{"formula": "loss of one H atom from adsorbed CH₃CH(CH₃)CH₃ to the Ru(0001) surface, leaving CH₃C(CH₃)CH₃* and H*", "xc": "harmonic transition-state theory on rev-vdW-DF2", "remark": "this method missed its lab check on barriers", "log10 kf(200 °C) in s⁻¹": 5.5, "log10 kf(300 °C) in s⁻¹": 6.8, "log10 kf(400 °C) in s⁻¹": 7.6, "log10(k_rev/s⁻¹) at 300 °C, per site at unit coverages": 6.7, "log10 of the reaction probability per incident gas molecule at 300 °C": -4.0}
{"formula": "CHC* → CH* + C* on Si-terminated NiSi₂(111)", "xc": "harmonic transition-state theory on r²SCAN+rVV10//rev-vdW-DF2", "remark": "the same calculation in rev-vdW-DF2 missed its lab check on barriers; the surface itself rearranges", "log10 kf(200 °C) in s⁻¹": -13.7, "log10 kf(300 °C) in s⁻¹": -9.0, "log10 kf(400 °C) in s⁻¹": -5.8, "log10(k_rev/s⁻¹) at 300 °C, per site at unit coverages": 6.1}
{"formula": "the reaction Ir(CH2CHCH2)2* + H* → Ir(CH2CHCH2)* + CH3CHCH2* on Ir(111)", "xc": "harmonic transition-state theory on RPBE//rev-vdW-DF2", "remark": "the barrier may be far too high, as the path may not begin at the reactant's lowest pose", "200 °C forward rate constant per site at unit coverages, log10(k/s⁻¹)": 1.7, "300 °C forward rate constant per site at unit coverages, log10(k/s⁻¹)": 3.7, "400 °C forward rate constant per site at unit coverages, log10(k/s⁻¹)": 5.1, "log10(k_rev/s⁻¹) at 300 °C, per site at unit coverages": 1.0}
{"formula": "the reaction SiI2OC(CH3)(CHC(CH3)(O))* → SiIOC(CH3)(CHC(CH3)(O))* + I* on Si-terminated MnP-type RhSi(011) (axes b < a < c)", "xc": "harmonic transition-state theory on optB88-vdW//rev-vdW-DF2", "remark": "the same calculation in rev-vdW-DF2 missed its lab check on barriers; the barrier may be too low, as DFT didn't follow the whole path", "log10 kf(200 °C) in s⁻¹": 8.6, "log10 kf(300 °C) in s⁻¹": 9.3, "log10 kf(400 °C) in s⁻¹": 9.7, "log10(k_rev/s⁻¹) at 300 °C, per site at unit coverages": 4.7}
{"formula": "the reaction CCCC* → 2 C2* on Al/Co-terminated CoAl(110)", "xc": "harmonic transition-state theory on rev-vdW-DF2", "remark": "this method missed its lab check on barriers", "log10 kf(200 °C) in s⁻¹": -3.8, "log10 kf(300 °C) in s⁻¹": -0.9, "log10 kf(400 °C) in s⁻¹": 1.2}
{"formula": "loss of one H atom from adsorbed BH₂N(CH₃)₂ to the Mo(110) surface, leaving BHN(CH₃)₂* and H*", "xc": "harmonic transition-state theory on RPBE//rev-vdW-DF2", "log10 kf(200 °C) in s⁻¹": 9.9, "log10 kf(300 °C) in s⁻¹": 10.6, "log10 kf(400 °C) in s⁻¹": 11.1, "log10(k_rev/s⁻¹) at 300 °C, per site at unit coverages": 8.4, "log10 of the reaction probability per incident gas molecule at 300 °C": 0.0}
{"formula": "CpTiCl3* + Al(CH₃)₂* → CpTiCl2* + Al(CH₃)₂Cl* on the Al-terminated γ-TiAl(110) surface", "xc": "harmonic transition-state theory on r²SCAN+rVV10//rev-vdW-DF2", "remark": "the same calculation in rev-vdW-DF2 missed its lab check on barriers; the energy of spin polarization is rev-vdW-DF2's; only an estimate, as no saddle converged; the slab's lower magnetic state isn't used", "200 °C forward rate constant per site at unit coverages, log10(k/s⁻¹)": 11.5, "300 °C forward rate constant per site at unit coverages, log10(k/s⁻¹)": 11.4, "400 °C forward rate constant per site at unit coverages, log10(k/s⁻¹)": 11.3, "log10(k_rev/s⁻¹) at 300 °C, per site at unit coverages": 1.3}
{"formula": "the reaction IrH* + H* → Ir* + H2* on Si-terminated IrSi(011) (axes b < a < c)", "xc": "harmonic transition-state theory on RPBE//rev-vdW-DF2", "remark": "a stray imaginary mode, so a lower structure may lie near; a lower minimum lies just before the saddle; no saddle was found on the path", "200 °C forward rate constant per site at unit coverages, log10(k/s⁻¹)": 8.1, "300 °C forward rate constant per site at unit coverages, log10(k/s⁻¹)": 9.6, "400 °C forward rate constant per site at unit coverages, log10(k/s⁻¹)": 10.7}
{"formula": "reaction Ti(N(CH3)2)2Cl* → Ti(N(CH3)2)2* + Cl* on Si-terminated C54-TiSi2(111)", "xc": "harmonic transition-state theory on optB88-vdW//rev-vdW-DF2", "remark": "the same calculation in rev-vdW-DF2 missed its lab check on barriers", "log10 kf(200 °C) in s⁻¹": 6.5, "log10 kf(300 °C) in s⁻¹": 7.6, "log10 kf(400 °C) in s⁻¹": 8.5, "log10(k_rev/s⁻¹) at 300 °C, per site at unit coverages": 11.7}
{"formula": "loss of one H atom from adsorbed CH₃C(CH)CH₂ to the W(110) surface, leaving CH₃C(CH)CH* and H*", "xc": "harmonic transition-state theory on rev-vdW-DF2", "remark": "this method missed its lab check on barriers", "log10 kf(200 °C) in s⁻¹": 11.3, "log10 kf(300 °C) in s⁻¹": 11.7, "log10 kf(400 °C) in s⁻¹": 12.0, "log10(k_rev/s⁻¹) at 300 °C, per site at unit coverages": 5.8}
{"formula": "loss of one H atom from adsorbed AlHF to the Rh(111) surface, leaving AlF* and H*", "xc": "harmonic transition-state theory on rev-vdW-DF2", "remark": "this method missed its lab check on barriers; a bond is so stretched that an adsorbate may be little more than its pieces", "log10 kf(200 °C) in s⁻¹": 13.0, "log10 kf(300 °C) in s⁻¹": 13.1, "log10 kf(400 °C) in s⁻¹": 13.1}
{"formula": "reaction Cu(P(CH3)3)(acac)* → Cu(P(CH3)3)* + acac* on Al-terminated θ-CuAl2(001)", "case": "acac: acetylacetonate", "xc": "harmonic transition-state theory on RPBE//rev-vdW-DF2", "remark": "a bond is so stretched that an adsorbate may be little more than its pieces; the barrier may be too low, as DFT didn't follow the whole path", "log10 kf(200 °C) in s⁻¹": 10.8, "log10 kf(300 °C) in s⁻¹": 11.1, "log10 kf(400 °C) in s⁻¹": 11.3}